Crystal; Symmetry; Case; Theory; Remark; Result
orthorhombic Au3Zn3Ga2; Amm2, no. 38; -; LDA; doubtful; N(E) within ~0.2 eV of EF 0.215 states/eV per atom
tetragonal NbCoAl2; I-4m2, no. 119; -; PBE; -; "N(E) within ~0.2 eV of EF 0.757 states/eV per atom; average electron speed at the Fermi level 2.718 10⁵ m/s"
tetragonal tungsten dioxide; P42/mnm, no. 136; in the PbO2 lattice; PBEsol; -; N(E) within ~0.2 eV of EF 1.133 states/eV per atom
hexagonal MoZrN2; P63/mmc, no. 194; in the MoRuN2 lattice; LAK; doubtful; N(E) within ~0.2 eV of EF 0.316 states/eV per atom
rhombohedral CuSnF6; R-3, no. 148; +2% [0001] uniaxial strain, lateral dimensions fixed; PBE; -; "N(E) within ~0.2 eV of EF 0.495 states/eV per atom; degree of spin polarisation around EF -100 %; largest local magnetic moment (spin contribution) 0.757 Bohr magnetons"
monoclinic Ti2ZrMoSi4; Pm, no. 6; -3% [001] uniaxial strain, lateral dimensions fixed; WC; -; N(E) within ~0.2 eV of EF 0.566 states/eV per atom
orthorhombic TaV2NbSi4; Pmmm, no. 47; pressure: 4 GPa; PBE; -; N(E) within ~0.2 eV of EF 0.620 states/eV per atom
tetragonal ordered Au2Sb0.5As0.5; P4mm, no. 99; -; PBE+D3(BJ); -; N(E) within ~0.2 eV of EF 0.430 states/eV per atom
tetragonal ordered Si2.5Ge1.5C; I-4m2, no. 119; -; LDA; -; N(E) within ~0.2 eV of EF 0.130 states/eV per atom
tetragonal PbSrNb2O6; P4/mmm, no. 123; (001) biaxial strain, ε = +2.4%; r2SCAN; -; "N(E) within ~0.2 eV of EF 0.313 states/eV per atom; average in-plane stress (tensile positive) 8.142 GPa"
cubic TaWCo4; F-43m, no. 216; ISPIN = 1; LDA; -; N(E) within ~0.2 eV of EF 1.728 states/eV per atom
monoclinic HfPtNi2Si4; Pm, no. 6; -; PBE; -; N(E) within ~0.2 eV of EF 0.364 states/eV per atom